DFT results

rutile tin dioxide, Zn-on-Sn substitution (Zn_Sn), charge 0, spin 1, about C2v symmetry, nucleus: Sn with 6 O at 2.03 to 2.08 Å, 3.59 Å from the atom with the most spin, mean of 4 alike | DD-PBE0 on HSE06 geometries (remark: a lower, rearranged state exists; the isotropic part lacks core polarization) | isotropic ¹¹⁹Sn hyperfine coupling a 8.86 MHz | axial ¹¹⁹Sn hyperfine coupling b (A∥ = a + 2b) -0.54 MHz
cubic yttrium oxide in Ia-3, no. 206, Si–vacancy defect pair (Si_Y–V_Y), charge -1, spin 1/2, on the Y site with 6 O at a mean 2.28 Å and the Y site with 6 O at a mean 2.28 Å, about C1 symmetry, nucleus: Y with 6 O at 2.19 to 2.53 Å, 2.19 Å from the atom with the most spin | PBEsol on HSE06 geometries (remark: this charge is never the stable one; the isotropic part lacks core polarization) | isotropic ⁸⁹Y hyperfine coupling a 8.02 MHz | axial ⁸⁹Y hyperfine coupling b (A∥ = a + 2b) -0.13 MHz